Calculated properties

PBE0-D3(BJ)//ωB97X-D3(BJ) gives gaseous Ir(SiH3)(CO) (name: carbonyl(silyl)iridium) (remark: not checked against measurements) an ionisation energy (vertical) of 8.23 eV, an adiabatic ionization potential with rearrangement of the cation of 7.62 eV, an EA_v of 1.24 eV and a VDE (anion) of 3.06 eV.

transition-state theory on rev-vdW-DF2//r2SCAN+rVV10 (no better than guessing on published processes) gives the initial uptake of isopropoxodimethylaluminium after the inhibitor bis(dimethylamino)dimethylsilane (100 Pa; a full layer wherever it stays) on bare Cu(111) versus amorphous SiO2 with 4.1 OH per nm² (precursor at 10 Pa) (remark: this method missed its lab check on sticking probabilities; first steps on ideal surfaces, not a film's selectivity; one patch of a glass that a learned potential made; the limits are for a further step that takes 1 s or no time; the reference surface relaxed to a lower form; the slab has a lower form; this approach missed its lab check on selectivity; uptake on Cu(111) may be too high; uptake on SiO2 is rough) a lower bound on the orders of magnitude by which uptake is faster on Cu(111) than on SiO2 at 250 °C of 2.2 and an upper limit of the log10 uptake-rate ratio Cu(111)/SiO2 at 250 °C of 3.4.

optB88-vdW//rev-vdW-DF2 gives the NH2NH adsorbate on the Mo(110) slab with a pre-existing adlayer of 2.3 Cp rings/nm² (1.75 nm² cell) (remark: the same calculation in rev-vdW-DF2 missed its lab check on clean surfaces) a reaction energy of formation from gaseous NH3 and gaseous H2 of -0.15 eV.

transition-state theory on ωB97M-V//PBE0-D3(BJ) predicts that the gas-phase reaction Hf(NMe2)3(OiPr) → Hf(NMe2)3(OH) + propene (remark: not checked against measurements) has a log10 of the high-pressure-limit rate constant in s⁻¹ at 200 °C of -16.7, a log10 of the high-pressure-limit rate constant in s⁻¹ at 300 °C of -11.4 and a log10 of the high-pressure-limit rate constant in s⁻¹ at 400 °C of -7.6.

LDA gives anatase TiO2 with 1 Ta for Ti and 1 N for O in 8 formula units (lowest arrangement found, stress-free) (remark: the same calculation in r2SCAN+rVV10 missed its lab check; these methods wrongly put other TiO2 phases below rutile) a total energy with respect to the rutile phase of -43.5 meV per formula unit.

r2SCAN+rVV10 gives single Ru atom on free-standing monolayer 1H-WSe2 with a V_WSe3 vacancy complex (one W and three neighbouring Se, cut from the upper face) (where it lands from above) a Bader charge on the Ru atom of 0.01 e, an atomic moment of ruthenium by Hirshfeld analysis of 0.40 μ_B, a total magnetization of 2 μ_B, a r_min(Ru–Se) of 2.41 Å and a r_min(Ru–W) of 2.84 Å.

ωB97M-V/C-PCM//B3LYP-D4 gives the aqueous cleavage of the Si-N bond of Si(SiH3)2(NH2)-NHSiH3 (a cluster model of silicon-rich nitride) by acid hydrolysis with H3O⁺ (3 further explicit waters, etchant at 1 mol/L, associative path) (remark: this method missed its lab check; no saddle was found, so a constrained structure stands in for it) a G_rel of the 3rd TS (Si-N bond-breaking step, T = 25 °C, zero at isolated reactants) of -20.4 kJ/mol.

r2SCAN on r2SCAN+rVV10 geometries predicts that a C atom (in C16H41HfN4; bonded to 2 H, N and C; one of 8 alike) of reacted Hf(NEt2)4 (turned into C16H41HfN4 (with H from the slab, on O)) on silanol-terminated SiO2 (α-cristobalite, (101) face) with 4.9 single ≡Si–OH sites per nm² (coverage 0.61 per nm²) (remark: other products may be lower) has a Q_Bader of C (ground state) of 0.41 e, a final-state Bader charge of C, including the core-hole charge of -0.73 e, a Bader electrons gained by the adsorbate upon core-hole creation (overestimates the charge transfer) of 0.06 and a difference between the highest and lowest initial-state C 1s shifts of like atoms of 0.90 eV.

scalar-relativistic MP2 gives an isolated neutral O–Ag atom pair (lowest electronic state found, relative to the separate atoms) (remark: not checked against measurements) an interatomic potential energy U(r) at r = 1.8 Å of -1.566 eV.

LC-ωPBE-D3(BJ)/SMD//B3LYP-D4 with no outer waters and a literature proton hydration energy predicts that the aqueous equilibrium [Pd(H2O)4]²⁺ ⇌ [Pd(OH)(H2O)3]⁺ + H⁺ (remark: the same calculation in ωB97M-V/SMD missed its lab check; the method's mean absolute error on like measurements is 4.1 log units) has a pKa value at 25 °C of 0.4.

PBE0-D3(BJ)//ωB97X-D3(BJ) predicts that the gas-phase ion-pair formation e⁻ + ZnMe(CH2SiMe3) → ZnMe⁻ + CH2SiMe3⁺ (rearranged) + e⁻ (remark: not checked against measurements) has a 0 K thermochemical threshold energy of 8.72 eV.

r2SCAN + transition-state theory with a kT/h prefactor gives an O₂Si≡Si• centre near the SiO2/Si(001) interface, model 2 (0.9 Å into the amorphous SiO2 from interface 1, total charge 0, reaction: Si-H + H2O → Si-OH + H2) (remark: one path at one site in one model; not checked against measurements) a log10(kf/s⁻¹) with zero-point energy correction at 125 °C of -3.8 and a log10(kf/s⁻¹) with zero-point energy correction at 400 °C of 3.3.